r2SCAN predicts that Ti2FePdBi2 [I-42d] has a site moments (Ti) of -0.79 μB, a site moments (Fe) of 1.95 μB and a site moments (Pd) of 0.04 μB.
r2SCAN predicts that FeZn2Al [I4/mmm] has a largest spin moment within a sphere of 2.24 μB.